Computed values

formula; space group; case; functional; result
Nb5Se2S2; C2/m; -; DFT (r2SCAN); "shear modulus 64.5 GPa; Young's modulus 166 GPa; Poisson ratio 0.29; density 7.02 g/cm³; hydrostatic bulk modulus 130 GPa; universal anisotropy index 1.0"
Hf8MnPd3; P4/mmm; -; DFT (r2SCAN); calculated band gap with spin-orbit coupling 0.00 eV
Pd4Pt2Ag; R-3m, #166; -; DFT (r2SCAN); "magnetisation 0.19 T; spin polarisation at Fermi level -33 %"
Rh5Ge3; Pbam; -; DFT (r2SCAN); "reflectance (450 nm) 53 %; reflectance (550 nm) 56 %; reflectance (633 nm) 58 %; reflectance (650 nm) 58 %"
CaIn2Ga4; Cmcm; -; DFT (r2SCAN); "absorption of a small sphere in water (400 to 700 nm) 9.9 μm²/μm³; absorption of a small sphere in water (700 to 1350 nm) 3.2 μm²/μm³"
Cu(BF4)F; P4/n, #85; -; DFT (r2SCAN); "electron mass (in the ab plane) 9.4 m_e; electron mass (along c) 14 m_e"
YPd2Al2; I4/mmm; -; DFT (r2SCAN); "wavelength (dip in reflectance) 390 nm; reflectance (dip in reflectance) 34 %"
C9H7I2Mo; P-1, #2; -; r²SCAN+rVV10; band centre from the valence band top (filled shells, I 5p) -2.98 eV
Na4Ag3Cl8; C2/m, #12; -; DFT (r2SCAN); formation energy -1.4 eV per atom
CrCoRuAl; F-43m, #216; -; DFT (r2SCAN); "mean Bader charge (Cr) 0.80 e; mean Bader charge (Co) -0.82 e; mean Bader charge (Ru) -1.91 e; mean Bader charge (Al) 1.93 e"
YPtGa; Pnma, #62; -; DFT (r2SCAN); "electrons per atom (filled shells, Ga 4p) 2.3; band centre from the Fermi level (filled shells, Ga 4p) -2.87 eV"
ScNi2Sn; P63/mmc, #194; -; DFT (r2SCAN); "states at the Fermi level per eV per atom of its element (Sc 3d) 0.25; states at the Fermi level per eV per atom of its element (Ni 3d) 0.35; states at the Fermi level per eV per atom of its element (Sn 5s) 0.012; states at the Fermi level per eV per atom of its element (Sn 5p) 0.24"
Tb5Tl3; I4/mcm; -; DFT (r2SCAN); "electrons per atom (filled shells, Tb 5d) 2.0; band centre from the Fermi level (filled shells, Tb 5d) -1.51 eV; electrons per atom (filled shells, Tl 6s) 1.3; band centre from the Fermi level (filled shells, Tl 6s) -6.83 eV; electrons per atom (filled shells, Tl 6p) 2.5; band centre from the Fermi level (filled shells, Tl 6p) -1.52 eV"
K4PbNp3O12; Im-3m, #229; -; r²SCAN+U; calculated band gap 1.9 eV
Ca6AlSb2; P-62m, #189; recoil-free γ-ray resonance absorption by antimony-121; r²SCAN+rVV10; "isomer shift against InSb (Sb) 1.43 mm/s; quadrupole coupling (Sb) -2.28 mm/s; field gradient Vzz (Sb) 5.21 ×10²¹ V/m²; field gradient's asymmetry (Sb) 0.00"
Na2PaSb2Se6; C2/m, #12; -; r²SCAN+rVV10; "electrons per atom (filled shells, Pa 6d) 2.4; electrons per atom (filled shells, Pa 5f) 1.8; band centre from the valence band top (filled shells, Pa 5f) -0.98 eV; electrons per atom (filled shells, Sb 5s) 1.9; band centre from the valence band top (filled shells, Sb 5s) -8.94 eV; electrons per atom (filled shells, Sb 5p) 2.3"